{"formula": "wurtzite AlN", "sg": "P63mc", "case": "C on N's site next to Zr on Al's site, charge +1, spin 1/2, about C3v symmetry, nucleus: Al with 4 N at 1.89 Å, 4.26 Å from the atom with the most spin, mean of 6 alike", "xc": "DD-PBE0 on HSE06 geometries", "remark": "the isotropic part lacks core polarization", "isotropic ²⁷Al hyperfine coupling a [MHz]": 0.18, "axial ²⁷Al hyperfine coupling b (A∥ = a + 2b) [MHz]": 0.54}